Q: What does r²SCAN give for orthorhombic HoCrO3 (holmium chromite) [Pnma] (remark: 4f moments left out)?
A: The magnetisation with spins free to turn is 0.00 T and the net moment per magnetic atom with spins free to turn is 0.00 μB.

Task: estimate the r²SCAN result for the (110) facet of orthorhombic BiTa2O6F [Imma] (remark: perhaps lowered by a distortion).
Answer: surface energy 0.76 J/m²